First-principles data

PBEsol ΔSCF on r²SCAN+rVV10 geometries gives an N atom (in C7H12HfNO; bonded to 2 C and Hf; accepting an H bond from O) of the adsorbed product of the step O-Hf(C5H5)(NMe2)2* + H2O → O-Hf(C5H5)(NMe2)(OH)* + HNMe2 (earlier: HfCp(NMe2)3 binds at O-H and loses NMe2 as HNMe2) on hydroxyl-covered monoclinic ZrO2(001) with a bridging OH density of 7.5 × 10¹⁴ cm⁻² (coverage 0.93 × 10¹⁴ cm⁻²) (remark: its lab check passed, but had no case like this; the product may have lower forms) a N 1s core ionization energy (relative to the vacuum level of the surface with no adsorbate, calibrated using one experimental peak) of 402.51 eV.